Calculated properties

NbIn2KS4 [#121] by r2SCAN -> computed least direct gap 2.07 eV
TlLiO2 [#156] by HSE06 -> computed least direct gap 2.25 eV
BeB4O4N2 [#21] by HSE06 -> computed least direct gap 7.10 eV
WLi2S4 [#121] by HSE06 -> computed least direct gap 3.02 eV
LaAcCl6 [P21/m] by HSE06 -> computed least direct gap 5.98 eV
Fe6Na7O13 [#148] by r²SCAN+U -> computed least direct gap 0.60 eV
Na2S [#129] by HSE06 -> computed least direct gap 3.17 eV
SrCsBr3 [#140] by HSE06 -> computed least direct gap 5.72 eV
CdPb2I6 [#164] by HSE06 -> computed least direct gap 2.95 eV
BeRb2Te2 [#72] by HSE06 -> computed least direct gap 3.30 eV
In2MgTe2I2 [#156] by HSE06 -> computed least direct gap 2.24 eV
Co2CrBr6 [Pc] by r²SCAN+U+rVV10 -> computed least direct gap 1.00 eV
HfClF3 [#12] by HSE06 -> computed least direct gap 5.85 eV, density 4.82 g/cm³, energy above competing phases 137 meV/atom
TiF4 [#139] by r²SCAN+U -> computed least direct gap 3.73 eV
MgCN2 [I-42d] by r²SCANh -> computed least direct gap 5.09 eV, density 3.54 g/cm³, energy above competing phases 560 meV/atom
Na2TlAg3S3 [P21/m] by HSE06 -> computed least direct gap 2.02 eV
Li2NaB2O4F [#38] by HSE06 -> computed least direct gap 6.84 eV
Ta2CaO6 [#59] by HSE06 -> computed least direct gap 4.94 eV
Cu3CsO2 [#164] by HSE06 -> computed least direct gap 2.93 eV
BaSeO4 [#62] by r²SCANh -> computed least direct gap 6.03 eV, density 4.92 g/cm³
Li2SrEuF6 [Fm-3m] by r2SCAN -> computed least direct gap 1.49 eV
BiRbCs3H [#36] by HSE06 -> computed least direct gap 1.29 eV
NaK3S2 [#132] by r²SCAN+rVV10 -> computed least direct gap 2.63 eV
PbKF3 [#161] by HSE06 -> computed least direct gap 5.75 eV